Calculated properties

crystal  symmetry  functional  figure of merit zT at room temperature and optimal hole doping, with κ_l from first principles
clinoenstatite-type MgGeO3  -  derived from AMSET without the carriers' screening of phonons (r²SCAN's bands fitted to HSE06's, with spin-orbit coupling), and from the phonons' Boltzmann equation (r²SCAN+rVV10)  0.0048
KInTe2  I4/mcm, No. 140  derived from AMSET without the carriers' screening of phonons (r²SCAN's bands fitted to HSE06's, with spin-orbit coupling), and from the phonons' Boltzmann equation (r²SCAN+rVV10)  0.1208
stannite Cu2ZnSiTe4  -  derived from AMSET without the carriers' screening of phonons (r²SCAN's bands fitted to HSE06's, with spin-orbit coupling), and from the phonons' Boltzmann equation (r²SCAN+rVV10)  0.063